Computed values

tetragonal BiCoO6Ra2 (No. 139)
functional: r2SCAN+U
E_f: -1.92 eV per atom

ScTaO4 (P21212)
functional: r2SCAN
E_f: -3.45 eV per atom

Ag2HgSnS4 (I-4)
functional: r2SCAN+rVV10
total magnetic moment per atom: 0.00 μ_B/atom

tetragonal BeLi2O12P4 (No. 114)
functional: HSE06
V/N: 11.7 Å3/atom

tetragonal B2Ir5Sc2V (No. 127), double counting: fixed, kelvin: 600
functional: PBEsol+DMFT at 600 K with a fixed double counting
share of the density of states projected onto magnetic ions at the poorer gap edge in dynamical mean-field theory (0 if there is no gap or a wide band sets it): 0.0 %

BaMnO2 (I-42d)
functional: a learned potential, which relaxed it where DFT didn't
relaxed volume (MLIP only): 16.53 Å3/atom
formation energy (MLIP relaxation, no DFT): -2.399 eV per atom
MLIP hull distance at the MLIP-optimized geometry: 99 meV/atom

triclinic C4H2S4 (No. 1)
functional: rev-vdW-DF2
V/N: 15.4 Å3/atom

monoclinic Mn2O3 (manganese(III) oxide) (No. 15)
functional: r2SCAN+U
current spin polarization P (maximized over direction): 0.0 %
largest altermagnetic band splitting: 0.00 eV
mean altermagnetic spin-splitting energy ⟨ΔE⟩: 0.000 eV
energy by which the lowest altermagnetic ordering is favored over its best non-AM competitor: -45.4 meV per magnetic atom

ScBe (Pm-3m)
functional: r2SCAN
rigidity modulus: 66 GPa
Young modulus: 157 GPa

hexagonal Fr2Se2 (No. 189)
functional: HSE06
calculated Eg^dir: 2.01 eV

tetragonal Cu8Na2Se5 (No. 139)
functional: HSE06
calculated energy band gap: 0.34 eV

CsCl-type tin telluride
functional: r2SCAN+rVV10
total magnetic moment per atom: 0.00 μ_B/atom